First-principles data

hybrid DFT (HSE06) gives the tungsten iridium oxide WIrO4 [Cmmm] a density of states within about 0.2 eV of the Fermi level of 0.114 states/eV per atom. MS2 gives intermetallic ZrCuSn [P6_3mc] a density of states within about 0.2 eV of the Fermi level of 0.377 states/eV per atom.